| formula | symmetry | method | result |
|---|---|---|---|
| GaZn2Fe6 | C2/m, #12 | r2SCAN+SOC | magnetocrystalline anisotropy coefficient 0.15 MJ/m³; E_MCA 0.017 meV per magnetic atom; anisotropy field Ba 0.23 T; magnetic hardness parameter 0.27; theoretical maximum energy product 249 kJ/m³ |
| GaCuFe2 | I4/mmm, #139 | r2SCAN+SOC | magnetocrystalline anisotropy coefficient 0.46 MJ/m³; E_MCA 0.069 meV per magnetic atom; anisotropy field Ba 0.94 T; magnetic hardness parameter 0.62; theoretical maximum energy product 295 kJ/m³ |
| Pd6CoV2 | Fmmm, #69 | r2SCAN+SOC | magnetocrystalline anisotropy coefficient 0.11 MJ/m³; E_MCA 0.030 meV per magnetic atom |
| gadolinium zirconate | C2/m, #12 | r2SCAN+SOC | magnetocrystalline anisotropy coefficient 0.16 MJ/m³; E_MCA 0.091 meV per magnetic atom |
| Fe3Zr | R-3m, #166 | r2SCAN+SOC | magnetocrystalline anisotropy coefficient -0.64 MJ/m³; E_MCA -0.076 meV per magnetic atom |
| Co3Ni | Pmmn | r2SCAN+SOC | magnetocrystalline anisotropy coefficient 0.038 MJ/m³; E_MCA 0.0025 meV per magnetic atom |
| Co7Y3B2 | R-3m, #166 | r2SCAN+SOC | magnetocrystalline anisotropy coefficient -0.63 MJ/m³; E_MCA -0.089 meV per magnetic atom |
| PdFeSbO6 | P-31c, #163 | r2SCAN+SOC | magnetocrystalline anisotropy coefficient -0.48 MJ/m³; E_MCA -0.29 meV per magnetic atom |